DFT results

* Mn2As3 (R-3c, #167): r2SCAN plasma frequency 3.66 eV, RMS Fermi velocity 5.11 ×10⁵ m/s, figure of merit ρ_0λ 19.5 ×10⁻¹⁶ Ω m², minimum plasma energy ħω_p 3.27 eV, ω_p,max 3.84 eV, ρλ along the most favorable axis 18.0 ×10⁻¹⁶ Ω m²
* Sr6Au2O (P2_1/c, #14): r2SCAN plasma frequency 1.96 eV, RMS Fermi velocity 2.79 ×10⁵ m/s, figure of merit ρ_0λ 38.8 ×10⁻¹⁶ Ω m², minimum plasma energy ħω_p 1.74 eV, ω_p,max 2.08 eV, ρλ along the most favorable axis 34.6 ×10⁻¹⁶ Ω m²
* ordered BaIn0.5Al0.5 (Imm2, #44): r2SCAN plasma frequency 3.15 eV, RMS Fermi velocity 4.56 ×10⁵ m/s, figure of merit ρ_0λ 23.5 ×10⁻¹⁶ Ω m², minimum plasma energy ħω_p 2.24 eV, ω_p,max 3.88 eV, ρλ along the most favorable axis 15.8 ×10⁻¹⁶ Ω m²
* Pd3Au2Zn (Cmmm, #65): r2SCAN plasma frequency 5.73 eV, RMS Fermi velocity 8.79 ×10⁵ m/s, figure of merit ρ_0λ 13.7 ×10⁻¹⁶ Ω m², minimum plasma energy ħω_p 5.65 eV, ω_p,max 5.82 eV, ρλ along the most favorable axis 13.4 ×10⁻¹⁶ Ω m²
* BaMg3Ni (Pm-3m, #221): r2SCAN plasma frequency 3.29 eV, RMS Fermi velocity 4.39 ×10⁵ m/s, figure of merit ρ_0λ 22.5 ×10⁻¹⁶ Ω m², transport spin polarization P_t 27 %
* MgMnVS4 (Imm2, #44): r2SCAN plasma frequency 1.26 eV, RMS Fermi velocity 1.78 ×10⁵ m/s, figure of merit ρ_0λ 60.0 ×10⁻¹⁶ Ω m², minimum plasma energy ħω_p 1.08 eV, ω_p,max 1.45 eV, ρλ along the most favorable axis 47.3 ×10⁻¹⁶ Ω m²
* LaCuAl (C2/m, #12): r2SCAN plasma frequency 3.59 eV, RMS Fermi velocity 4.02 ×10⁵ m/s, figure of merit ρ_0λ 16.5 ×10⁻¹⁶ Ω m², minimum plasma energy ħω_p 3.31 eV, ω_p,max 3.90 eV, ρλ along the most favorable axis 14.2 ×10⁻¹⁶ Ω m²
* TaVNi (Amm2): r2SCAN plasma frequency 2.01 eV, RMS Fermi velocity 1.64 ×10⁵ m/s, figure of merit ρ_0λ 21.2 ×10⁻¹⁶ Ω m², minimum plasma energy ħω_p 1.73 eV, ω_p,max 2.33 eV, ρλ along the most favorable axis 17.0 ×10⁻¹⁶ Ω m²
* Sc3Ni20P6 (Fm-3m, #225): r2SCAN plasma frequency 2.02 eV, RMS Fermi velocity 2.07 ×10⁵ m/s, figure of merit ρ_0λ 26.4 ×10⁻¹⁶ Ω m²
* TaNb4Ni4P4 (I4/m, #87): r2SCAN plasma frequency 2.38 eV, RMS Fermi velocity 2.70 ×10⁵ m/s, figure of merit ρ_0λ 24.5 ×10⁻¹⁶ Ω m², minimum plasma energy ħω_p 2.30 eV, ω_p,max 2.54 eV, ρλ along the most favorable axis 22.5 ×10⁻¹⁶ Ω m²
* Pd6Sn2S (P-62m, #189): r2SCAN plasma frequency 3.94 eV, RMS Fermi velocity 5.82 ×10⁵ m/s, figure of merit ρ_0λ 19.1 ×10⁻¹⁶ Ω m², minimum plasma energy ħω_p 3.88 eV, ω_p,max 4.05 eV, ρλ along the most favorable axis 17.2 ×10⁻¹⁶ Ω m²
* SrHfZr2N4 (R3m, #160): r2SCAN plasma frequency 4.62 eV, RMS Fermi velocity 6.93 ×10⁵ m/s, figure of merit ρ_0λ 16.9 ×10⁻¹⁶ Ω m², minimum plasma energy ħω_p 3.88 eV, ω_p,max 4.95 eV, ρλ along the most favorable axis 14.2 ×10⁻¹⁶ Ω m²